We ran PBE+D3(BJ) on a Hf_i⁰ center in 1T-hafnium(IV) sulfide (space group P-3m1, trigonal) (supercell size: 27 atoms) and found that its largest displacement of a host atom is 0.165 angstrom.

When monoclinic InAl5N6 (space group Cm, monoclinic) is calculated with GGA-PBEsol, the VRH shear modulus G is 102.7 GPa and the aggregate Young's modulus Y (VRH) is 260.6 GPa.